## BaSiZn2 (space group Cmcm)
r2SCAN results
K_0: 50 GPa

## C6Nb2Si3W (space group P3m1)
PET-OMAD-S (machine-learned potential) results
K_0: 208 GPa

## CrNV2Zn (space group P4/mmm), on the lattice of CrFe2ZnN
SevenNet-0 (machine-learned potential) results
K_0: 352 GPa

## Ti2MnCoSb2 (space group R3m)
SevenNet-0 (machine-learned potential) results
K_0: 118 GPa

## ZrSn2S6 (space group P-31c)
PET-OMat-S+D3(BJ) (machine-learned potential) results
K_0: 39 GPa

## AgInSTe (space group R3m)
PET-OMat-S (machine-learned potential) results
K_0: 42 GPa

## La2AgHg (space group Fm-3m)
SG4 results
K_0: 57 GPa

## Cd4MgTe7Zn2 (space group Imm2)
PET-MAD-S 1.6 (machine-learned potential) results
K_0: 40 GPa

## HgIr7 (space group Fm-3m), on the lattice of Ir7In
PBEsol results
K_0: 350 GPa

## NbRu3Si2V (space group R3m)
PET-OMAD-S (machine-learned potential) results
K_0: 228 GPa

## TaV7 (space group I4/mmm)
PBEsol results
K_0: 196 GPa

## CoNi2Ru5 (space group I4/mmm)
PET-OMat-S (machine-learned potential) results
K_0: 251 GPa

## CsS2Sc (space group P63/mmc)
PBEsol results
K_0: 51 GPa

## Cu3V (space group Pm-3m)
PBEsol results
K_0: 154 GPa

## Mo3IrN (space group Pm-3m), on the lattice of Cr3IrN
PBEsol results
K_0: 758 GPa

## CoPt5Zn4 (space group P4/mmm)
rVV10 results
K_0: 173 GPa

## RuAgCo2Al4 (space group I4/mmm)
BEEF-vdW results
K_0: 159 GPa

## Ag5CoFe3Ni (space group Pm)
PET-OMat-S (machine-learned potential) results
K_0: 119 GPa

## AsScZr2 (space group Cmcm)
PBEsol results
K_0: 104 GPa

## CuO6PtSb2 (space group R3)
MACE-MPA-0 (machine-learned potential) results
K_0: 38 GPa

## CsInSe2 (space group C2/c)
SevenNet-l3i5+D3(BJ) (machine-learned potential) results
K_0: 13 GPa

## CoGeSr2 (space group R3m)
r2SCAN results
remark: doubtful: differences from other cells or methods may come from unequal k-meshes, smearings or other settings
K_0: 28 GPa

## CrPtRh6 (space group P4/mmm)
PBEsol results
K_0: 283 GPa

## GaGeMo3Nb3 (space group R3), on the lattice of Nb3Mo3SnGe
r2SCAN results
K_0: 176 GPa